Calculated properties

Formula	Space group	System	Theory	Remark	Result
trigonal Pb2Pd9Sn	P-3m1, trigonal	-	r²SCAN	-	density of states within about 0.4 eV of the Fermi level 0.450 states/eV per atom; energy of mixing from Pd3Sn and Pd3Pb in the Pm-3m structure 1.821 meV/atom
Ba2MgPd4Sb3	P-4m2	neutral Pd vacancy (site 1 of 3), 40-atom cell, from the pure elements	HSE	doubtful: it includes the strain energy of another functional's geometry	formation energy 1.50 eV